DFT results

We ran r²SCAN on Pb₂NiUS₅ (No. 36) and found that its Pb 6s PDOS at EF (states/eV/Pb atom) is 0.004, its Pb 6p PDOS at EF (states/eV/Pb atom) is 0.048, its Ni 3d PDOS at EF (states/eV/Ni atom) is 1.63, its U 6d PDOS at EF (states/eV/U atom) is 0.11, its U 5f PDOS at EF (states/eV/U atom) is 1.04 and its S 3p PDOS at EF (states/eV/S atom) is 0.099. We ran r2SCAN+U+rVV10 on CrV₂Cl₆ (No. 2) and found that its hole effective mass mh* at 26° to the [11̄0] axis is 1.8 mₑ.